{"formula": "gaseous SiH3(tBu)", "case": "name: (tert-butyl)silane", "xc": "r2SCAN-D4//ωB97X-D3(BJ)", "remark": "not checked against measurements", "VIE [eV]": 9.62, "adiabatic ionization energy [eV]": 8.70}
{"formula": "gaseous SiBr(NMe2)", "case": "name: bromo(dimethylamido)silicon", "xc": "B2GP-PLYP-D3(BJ)//ωB97X-D3(BJ)", "remark": "not checked against measurements", "VIE [eV]": 8.83, "adiabatic ionization energy [eV]": 8.35, "adiabatic electron affinity Eea [eV]": 0.38, "first VDE of the corresponding monoanion [eV]": 1.26}
{"formula": "gaseous GaCl2(AsH3)", "case": "name: (arsine)dichlorogallium", "xc": "PBE0-D3(BJ)//ωB97X-D3(BJ)", "remark": "not checked against measurements", "VIE [eV]": 8.01, "adiabatic ionization energy [eV]": 6.77, "vertical electron affinity [eV]": 1.75, "adiabatic electron affinity Eea [eV]": 2.74, "first VDE of the corresponding monoanion [eV]": 3.57}
{"formula": "gaseous InH2(NEtMe)", "case": "name: (ethylmethylamido)dihydridoindium", "xc": "r2SCAN-D4//ωB97X-D3(BJ)", "remark": "not checked against measurements", "VIE [eV]": 7.65, "adiabatic ionization energy [eV]": 7.09, "adiabatic electron affinity Eea [eV]": 0.59, "first VDE of the corresponding monoanion [eV]": 1.23}
{"formula": "gaseous GeHMe", "case": "name: hydrido(methyl)germanium", "xc": "ωB97M-V//ωB97X-D3(BJ)", "remark": "not checked against measurements", "VIE [eV]": 8.76, "adiabatic ionization energy [eV]": 8.35, "vertical electron affinity [eV]": 0.63, "adiabatic electron affinity Eea [eV]": 0.70, "first VDE of the corresponding monoanion [eV]": 0.73}
{"formula": "gaseous SiFBr", "case": "name: bromofluorosilylene", "xc": "r2SCAN-D4//ωB97X-D3(BJ)", "remark": "this method's mean absolute error is over its lab check's limit", "VIE [eV]": 9.97}
{"formula": "gaseous WH2Cl4", "case": "name: tetrachlorodihydridotungsten", "xc": "CCSD(T)//ωB97X-D3(BJ)", "remark": "not checked against measurements", "VIE [eV]": 10.29, "IP_ad (cation rearranges during geometry optimization) [eV]": 7.69, "vertical electron affinity [eV]": 3.00, "adiabatic electron affinity Eea [eV]": 3.39, "first VDE of the corresponding monoanion [eV]": 3.65}
{"formula": "gaseous ZnCl2(NH3)", "case": "name: amminedichlorozinc", "xc": "ωB97M-V//ωB97X-D3(BJ)", "remark": "not checked against measurements", "VIE [eV]": 10.69, "adiabatic ionization energy [eV]": 9.91, "vertical electron affinity [eV]": 0.06, "adiabatic electron affinity Eea [eV]": 0.45, "first VDE of the corresponding monoanion [eV]": 1.73}
{"formula": "gaseous BF2(OH)", "case": "name: difluoro(hydroxy)borane", "xc": "r2SCAN-D4//ωB97X-D3(BJ)", "remark": "not checked against measurements", "VIE [eV]": 13.52, "adiabatic ionization energy [eV]": 12.66}
{"formula": "gaseous SnMe(NH2)3", "case": "name: triamido(methyl)tin", "xc": "B2GP-PLYP-D3(BJ)//ωB97X-D3(BJ)", "remark": "not checked against measurements", "VIE [eV]": 8.85, "adiabatic ionization energy [eV]": 8.20}
{"formula": "gaseous LaCl3(C2H4)", "case": "name: trichloro(ethylene)lanthanum", "xc": "ωB97M-V//ωB97X-D3(BJ)", "remark": "not checked against measurements", "VIE [eV]": 10.98, "adiabatic ionization energy [eV]": 9.58, "vertical electron affinity [eV]": 0.82, "adiabatic electron affinity Eea [eV]": 1.76, "first VDE of the corresponding monoanion [eV]": 2.67}
{"formula": "gaseous GeClBr2", "case": "name: dibromochlorogermyl radical", "xc": "PBE0-D3(BJ)//ωB97X-D3(BJ)", "remark": "not checked against measurements", "VIE [eV]": 9.23, "adiabatic ionization energy [eV]": 8.26, "vertical electron affinity [eV]": 2.90, "adiabatic electron affinity Eea [eV]": 3.74, "first VDE of the corresponding monoanion [eV]": 4.26}
{"formula": "gaseous MoOBr2", "case": "name: dibromooxomolybdenum", "xc": "B2GP-PLYP-D3(BJ)//ωB97X-D3(BJ)", "remark": "not checked against measurements", "VIE [eV]": 8.94, "adiabatic ionization energy [eV]": 8.72, "vertical electron affinity [eV]": 2.02, "adiabatic electron affinity Eea [eV]": 2.14, "first VDE of the corresponding monoanion [eV]": 2.17}
{"formula": "gaseous Rh(SiH3)", "case": "name: (silyl)rhodium", "xc": "r2SCAN-D4//ωB97X-D3(BJ)", "remark": "not checked against measurements", "VIE [eV]": 8.47, "IP_ad (cation rearranges during geometry optimization) [eV]": 7.32, "vertical electron affinity [eV]": 1.33, "adiabatic electron affinity Eea [eV]": 1.46, "first VDE of the corresponding monoanion [eV]": 1.54}
{"formula": "gaseous ZnCpCl", "case": "name: chloro(cyclopentadienyl)zinc", "xc": "r2SCAN-D4//ωB97X-D3(BJ)", "remark": "not checked against measurements", "VIE [eV]": 8.84, "IP_ad (cation rearranges during geometry optimization) [eV]": 8.37, "adiabatic EA (anion rearranges during geometry optimization) [eV]": 0.78, "vertical electron detachment energy of the rearranged anion [eV]": 2.45}
{"formula": "gaseous SiCl(NH3)", "case": "name: amminechlorosilicon", "xc": "B2GP-PLYP-D3(BJ)//ωB97X-D3(BJ)", "remark": "not checked against measurements", "VIE [eV]": 6.28, "adiabatic ionization energy [eV]": 6.13, "adiabatic electron affinity for forming the anion as weakly bound fragments [eV]": 0.54, "vertical detachment energy (VDE) of the anion as a loosely bound fragment complex [eV]": 1.55}
{"formula": "gaseous InH(OH)2", "case": "name: hydridodihydroxoindium", "xc": "PBE0-D3(BJ)//ωB97X-D3(BJ)", "remark": "not checked against measurements", "VIE [eV]": 10.49, "IP_ad (cation rearranges during geometry optimization) [eV]": 7.31, "adiabatic electron affinity Eea [eV]": 0.86, "first VDE of the corresponding monoanion [eV]": 1.81}
{"formula": "gaseous CuF", "case": "name: copper monofluoride", "xc": "CCSD(T)//ωB97X-D3(BJ)", "VIE [eV]": 10.68}
{"formula": "gaseous Hf(iPr)Cl3", "case": "name: trichloro(isopropyl)hafnium", "xc": "ωB97M-V//ωB97X-D3(BJ)", "remark": "not checked against measurements", "VIE [eV]": 9.40, "adiabatic ionization energy [eV]": 8.58, "vertical electron affinity [eV]": 0.21, "adiabatic electron affinity Eea [eV]": 0.78, "first VDE of the corresponding monoanion [eV]": 1.81}
{"formula": "gaseous InBr3(CO)", "case": "name: tribromo(carbonyl)indium", "xc": "PBE0-D3(BJ)//ωB97X-D3(BJ)", "remark": "not checked against measurements", "VIE [eV]": 10.12, "adiabatic ionization energy [eV]": 9.69, "vertical electron affinity [eV]": 0.89, "adiabatic electron affinity for forming the anion as weakly bound fragments [eV]": 2.24, "vertical detachment energy (VDE) of the anion as a loosely bound fragment complex [eV]": 3.36}
{"formula": "gaseous TiEtCl3", "case": "name: trichloro(ethyl)titanium", "xc": "CCSD(T)//ωB97X-D3(BJ)", "remark": "not checked against measurements", "VIE [eV]": 10.11, "adiabatic ionization energy [eV]": 9.33, "vertical electron affinity [eV]": 1.60, "adiabatic electron affinity Eea [eV]": 2.09, "first VDE of the corresponding monoanion [eV]": 2.51}
{"formula": "gaseous WH2F2", "case": "name: difluorodihydridotungsten", "xc": "CCSD(T)//ωB97X-D3(BJ)", "remark": "not checked against measurements; a ground state's spin is unsure", "VIE [eV]": 8.77, "adiabatic ionization energy [eV]": 8.27, "vertical electron affinity [eV]": 0.79, "adiabatic electron affinity Eea [eV]": 0.98, "first VDE of the corresponding monoanion [eV]": 1.94}
{"formula": "gaseous TeH(NEtMe)", "case": "name: (ethylmethylamido)hydridotellurium", "xc": "PBE0-D3(BJ)//ωB97X-D3(BJ)", "remark": "not checked against measurements", "VIE [eV]": 8.18, "adiabatic electron affinity for forming the anion as weakly bound fragments [eV]": 0.79, "vertical detachment energy (VDE) of the anion as a loosely bound fragment complex [eV]": 2.34}
{"formula": "gaseous AlMe2(NEtMe)", "case": "name: (ethylmethylamido)dimethylaluminium", "xc": "CCSD(T)//ωB97X-D3(BJ)", "VIE [eV]": 8.19}
{"formula": "gaseous CuF2", "case": "name: copper difluoride", "xc": "PBE0-D3(BJ)//ωB97X-D3(BJ)", "VIE [eV]": 12.77}
{"formula": "gaseous FeH", "case": "name: iron monohydride", "xc": "PBE0-D3(BJ)//ωB97X-D3(BJ)", "remark": "not checked against measurements", "VIE [eV]": 7.46, "adiabatic ionization energy [eV]": 7.47, "vertical electron affinity [eV]": 0.76, "adiabatic electron affinity Eea [eV]": 0.82, "first VDE of the corresponding monoanion [eV]": 0.88}
{"formula": "gaseous SiClI2", "case": "name: chlorodiiodosilyl radical", "xc": "PBE0-D3(BJ)//ωB97X-D3(BJ)", "remark": "not checked against measurements", "VIE [eV]": 8.33, "vertical electron affinity [eV]": 2.15, "adiabatic electron affinity Eea [eV]": 3.04, "first VDE of the corresponding monoanion [eV]": 3.57}
{"formula": "gaseous TeF3", "case": "name: tellurium trifluoride", "xc": "ωB97M-V//ωB97X-D3(BJ)", "remark": "not checked against measurements", "VIE [eV]": 10.66, "adiabatic ionization energy [eV]": 8.49, "vertical electron affinity [eV]": 2.71, "first VDE of the corresponding monoanion [eV]": 3.26}
{"formula": "gaseous GaH3", "case": "name: gallium trihydride", "xc": "ωB97M-V//ωB97X-D3(BJ)", "VIE [eV]": 11.28}
{"formula": "gaseous CF3OO", "case": "name: trifluoromethylperoxyl radical", "xc": "B2GP-PLYP-D3(BJ)//ωB97X-D3(BJ)", "remark": "not checked against measurements", "VIE [eV]": 12.08, "adiabatic IP (cation fragments into a weakly bound complex) [eV]": 10.31, "vertical electron affinity [eV]": 1.61, "first VDE of the corresponding monoanion [eV]": 3.12}
{"formula": "gaseous SeF6", "case": "name: selenium hexafluoride", "xc": "CCSD(T)//ωB97X-D3(BJ)", "remark": "not checked against measurements; a large triples correction", "VIE [eV]": 15.94}
{"formula": "gaseous Cu(allyl)2", "case": "name: bis(allyl)copper", "xc": "r2SCAN-D4//ωB97X-D3(BJ)", "remark": "not checked against measurements", "VIE [eV]": 6.21, "adiabatic ionization energy [eV]": 5.76, "vertical electron affinity [eV]": 0.48, "adiabatic EA (anion rearranges during geometry optimization) [eV]": 1.54, "vertical electron detachment energy of the rearranged anion [eV]": 2.50}